We ran r2SCAN meta-GGA on Th3Sc in Pm-3m and found that its compression modulus is 53 GPa. We ran r2SCAN meta-GGA on the strontium calcium titanium oxide SrCaTi2O6 in Fm-3m, cubic and found that its compression modulus is 192 GPa. We ran DFT (PBEsol) on the barium zirconium tantalum oxide Ba2ZrTaO6 in Fm-3m, cubic and found that its compression modulus is 177 GPa. We ran MACE-MPA-0 (machine-learned potential) on B8As3PSb4 in I-4m2 and found that its compression modulus is 133 GPa. We ran MACE-MPA-0+D3(BJ) (machine-learned potential) on GeSiO4 in Cmmm, orthorhombic and found that its compression modulus is 258 GPa. We ran DFT (PBEsol) on the Co-Cu compound Co2Cu in P-3m1, trigonal and found that its compression modulus is 199 GPa. When the tantalum vanadium boride TaVB4 in Immm, orthorhombic is calculated with DFT (PBE), the compression modulus is 292 GPa. When the potassium rubidium tin oxide KRbSn2O3 in R-3m, rhombohedral is calculated with DFT (PBEsol), the compression modulus is 28 GPa.